DFT results

- a bilayer of BiTeI (Te-Bi-I from the bottom) on BiTeI (I-Bi-Te from the bottom) sliding from AcB CaB to AcB AbC stacking, sites lettered from the bottom, anions in capitals: rev-vdW-DF2 (remark: not checked against measurements) lattice constant (fixed at the lone layer's) 4.354 Å, change in the electrostatic potential step (vacuum above minus below) 100.8 mV, switchable 2D polarization (half the magnitude of the change in the vertical dipole per area) 0.446 pC/m, 2D elastic constant C11 of one layer 28.5 N/m, 2D elastic constant C12 of one layer 8.0 N/m
- bilayer of α-In$_2$Se$_3$-type In$_2$Te$_3$ (fourfold side down) on α-In$_2$Se$_3$-type In$_2$Te$_3$ (fourfold side up) sliding from AcBbA BcCaB to AcBbA CaAbC stacking, sites lettered from the bottom, anions in capitals: DFT (LDA) (remark: not checked against measurements; a layer's own planes slip at some shifts, so it may keep its form only by symmetry) lattice constant (fixed at the lone layer's) 4.264 Å, change in the electrostatic potential step (vacuum above minus below) 103.7 mV, switchable 2D polarization (half the magnitude of the change in the vertical dipole per area) 0.459 pC/m, peak interlayer shear stress 384 MPa
- monolayer MgCl$_2$ on monolayer GaS in parallel alignment, on sliding from AbbA BcA to AbbA CaB registry, sites lettered from the bottom, anions in capitals, strained to a common lattice: rev-vdW-DF2 (remark: not checked against measurements) lattice constant 3.611 Å, change in the electrostatic potential step (vacuum above minus below) -4.1 mV, switchable 2D polarization (half the magnitude of the change in the vertical dipole per area) 0.018 pC/m, peak interlayer shear stress (out of AbbA CaB stacking) 229 MPa
- α-In$_2$Se$_3$-type Al$_2$SeTe$_2$ QL, atomic order Te-Al-Se-Al-Te (bottom first), relaxed from a polar start, fourfold metal below and sixfold above: DFT (LDA) (remark: not checked against measurements) lattice constant 3.965 Å, thickness between its outer atomic planes 6.48 Å, height of the middle anion above the metals' mean 0.417 Å, out-of-plane 2D polarization (positive upward) -12.81 pC/m, electrostatic potential step (vacuum above minus below) -1.447 V
- 5-layer stack of H-MoTe2 in AbA CaC AbA BcB CaC stacking, sites lettered from the bottom, anions in capitals: rev-vdW-DF2 (remark: not checked against measurements) lattice constant (fixed at the lone layer's) 3.523 Å, electrostatic potential step (vacuum above minus below) -117.5 mV, out-of-plane 2D polarization (positive upward) -1.04 pC/m